Q: What does MACE-MPA-0 (machine-learned potential) give for GaInB2N4 [P2/m]?
A: The shear modulus (Hill average) is 47.00 GPa, the Young's modulus (Hill average) is 126.0 GPa, the Poisson's ratio (Hill average) is 0.340, the longitudinal speed of sound in a polycrystal is 6.456 km/s, the transverse speed of sound in a polycrystal is 3.177 km/s and the elastic Debye temperature is 468.0 K.

Q: What does DFT-PBEsol give for YAg3B [Pm-3m] (on the lattice of YRh3B)?
A: The density of states within about 0.2 eV of the Fermi level is 0.380 states/eV per atom, the shear modulus (Hill average) is 65.08 GPa, the Young's modulus (Hill average) is 180.1 GPa, the elastic constant C11 is 460.5 GPa, the elastic constant C12 is 157.7 GPa and the elastic constant C44 is 33.96 GPa.